With HSE, we obtain for a (100)-oriented surface of ordered CdS0.8Se0.2 (I-4) (4.6 Å film) a calculated band gap of 2.48 eV. With GGA-PBEsol, we obtain for KRb3Cu2Au2Cl4Br8 (P-4m2) (remark: doubtful: two programs disagree under PBEsol) a calculated band gap of 0.30 eV. Calculations on WTa4Nb2 (Cm) with TM yield a calculated band gap of 0.00 eV. With PBEsol+DMFT, we obtain for a (001) film of CaPdIn2 (about 8 Å thick, with Al for the outermost In) a calculated band gap of 0.00 eV. Experiment gives bulk TeO2 (α, P41212) an optical gap of 3.75 eV. With LDA, we obtain for a (100)-oriented surface of alpha-TeO2 (P41212) (7.3 Å film) a calculated band gap of 3.04 eV. Calculations on a (100)-oriented surface of CdSnZn2Te4 (I-4) (13.0 Å film) with LDA (remark: doubtful: the cells may differ in a second way, such as a distortion that only some of them made, so their differences needn't come from the stated change) yield a calculated band gap of 0.75 eV. With WC, we obtain for a (100)-oriented surface of PbSe2 (I4/mcm) (6.4 Å film) a calculated band gap of 0.00 eV. With HSE, we obtain for Ni3AuSb8 (R-3) a calculated band gap of 0.00 eV. With r²SCAN, we obtain for BaCdAsF (P4/nmm) a calculated band gap of 1.30 eV. As measured, bulk Ti2AlC (MAX phase) has a band gap of 0 eV (metallic, no gap). Calculations on a (11-20)-oriented surface of Ti2AlC (R3m) (4.5 Å film) with HSE yield a calculated band gap of 0.00 eV. When bulk BaO (phase not stated) is measured, the band gap is 3.98 eV (2 K, direct, at X). With HSE, we obtain for a (10-10)-oriented surface of BaO (P63/mmc) (3.9 Å film) a calculated band gap of 2.79 eV. With MS0, we obtain for the (11-20) surface of BaCaPt2Ga2 (P-3m1) (8.8 Å film) a calculated band gap of 0.00 eV. Calculations on Cr3Sn (Pm-3n) with HSE yield a calculated band gap of 0.00 eV. With optB88-vdW, we obtain for Ca3Ag2Al7 (R-3m) a calculated band gap of 0.00 eV. With HSE, we obtain for a (100)-oriented surface of Hf2PdGe2 (P4/mbm) (13.1 Å film) a calculated band gap of 0.00 eV. Calculations on Ta3V3Si2 (R32) with rev-vdW-DF2 yield a calculated band gap of 0.00 eV.